Calculated properties

InGaZnO4 quenched into the amorphous state at 3 K ps⁻¹, O atom (neighbours Ga at 1.82 Å (which has 4 O), Ga at 1.83 Å (4 O), Zn at 2.00 Å (4 O)), quenched structure 7, no defects; r2SCAN meta-GGA (remark: not checked against measurements; a learned potential made the glass); initial-state ΔBE(O 1s) vs. the O mean in the defect-free film: 0.32 eV